Simulation summary

formula & system & theory & remark & result \\
\hline
amorphous 10:1:1 indium-gallium-zinc oxide & O atom (bonded to 2 In and 2 Zn; 3.25 Å from the defect) at an O vacancy (charge +2; the missing O was bonded to 2 In and 2 Zn; nearest metals Zn at 2.2 Å, In at 2.3 Å, In at 2.5 Å, Zn at 2.5 Å and In at 3.4 Å) & LAK on r²SCAN geometries & such values missed their lab check; a learned potential made the glass & ¹⁷O NMR quadrupolar coupling parameter C_Q -1.51 MHz \\
amorphous Ga-Zn oxide (Ga:Zn = 1:1) & O atom (bonded to 1 Ga and 2 Zn; 3.87 Å from the defect) at an O vacancy holding two H (charge +2; as one H on metal and a hydroxyl; the missing O was bonded to 2 Ga and 1 Zn; nearest metals Ga at 1.7 Å, Ga at 1.9 Å, Zn at 2.3 Å, Zn at 2.7 Å and Ga at 3.4 Å) & r2SCAN & such values missed their lab check; a learned potential made the glass & ¹⁷O NMR quadrupolar coupling parameter C_Q 5.16 MHz; EFG tensor asymmetry 0.43 \\
a-In-Ga-O (cation ratio In:Ga = 1:2) & O atom (bonded to 1 In and 2 Ga at 1.83 to 2.16 Å), defect-free, quenched sample 8 & r²SCAN with semicore states & such values missed their lab check; a learned potential made the glass & ¹⁷O NMR quadrupolar coupling parameter C_Q 5.11 MHz \\
a-In-Zn-O (cation ratio In:Zn = 1:3) & O atom (bonded to 1 In and 3 Zn; 2.35 Å from the defect) at an O vacancy with one H 2.1 Å away (charge -1; as H on metal; the missing O was bonded to 2 In and 2 Zn; the metals nearest to the vacant site are Zn at 1.7 Å, In at 2.0 Å, Zn at 2.3 Å, In at 2.6 Å and Zn at 2.6 Å) & r2SCAN & such values missed their lab check; a learned potential made the glass; it may ionize in a larger cell; metals trap two of the electrons, and in HSE06 such forms are almost never as stable as charge +1 & ¹⁷O NMR quadrupolar coupling parameter C_Q 2.41 MHz; EFG tensor asymmetry 0.31 \\